First-principles data

CuSiO<sub>3</sub>·H<sub>2</sub>O dioptase by r2SCAN+U -> average spin moment per Cu atom including induced moments 1 Bohr magnetons
VTeS [#12] by r2SCAN -> average spin moment per V atom including induced moments 1.37 Bohr magnetons
Hf6MnSi2 [P-62m] by r2SCAN -> average spin moment per Mn atom including induced moments 2.48 Bohr magnetons
Ta<sub>2</sub>Mn<sub>3</sub>Ni [#166] by r2SCAN -> average spin moment per Mn atom including induced moments 2.19 Bohr magnetons
Ca<sub>5</sub>MnBr<sub>12</sub> [#12] by r2SCAN+U+rVV10 -> average spin moment per Mn atom including induced moments 5 Bohr magnetons
Gd6IrO12 [R-3] by r2SCAN -> average spin moment per Gd atom including induced moments 7 Bohr magnetons, average spin moment per Ir atom including induced moments 3 Bohr magnetons
KSn<sub>2</sub>VF<sub>8</sub> [#2] by r2SCAN+U+rVV10 -> average spin moment per V atom including induced moments 2 Bohr magnetons
Sr<sub>3</sub>CaMn<sub>2</sub>O<sub>5</sub>S<sub>2</sub> [#119] by r2SCAN -> average spin moment per Mn atom including induced moments 4 Bohr magnetons